Formula; System; Theory; Remark; Result
sillenite Bi12GeO20; O vacancy defect, 8c position, (x, y, z) = (0.1, 0.1, 0.1); r2SCAN with HSE06 band edges; further charges may be stable; "transition level above valence band (+2/0) 2.35 eV; transition level below conduction band (+2/0) 1.27 eV"
elpasolite Cs2NaErCl6; O on the Cl site; HSE06; 4f levels left out; "transition level above valence band (+1/0) 1.92 eV; transition level below conduction band (+1/0) 4.80 eV; transition level above valence band (0/-1) 2.49 eV; transition level below conduction band (0/-1) 4.23 eV"